{"formula": "La2Ag3Ni", "sg": "Pmm2", "xc": "hybrid DFT (HSE06)", "N(E) within ~0.2 eV of E_F [states/eV per atom]": 0.612}
{"formula": "FeVSrP₂", "sg": "No. 119", "xc": "DFT (PBEsol)", "lowest zone-center optical phonon frequency (negative if imaginary) [cm⁻¹]": 117.5}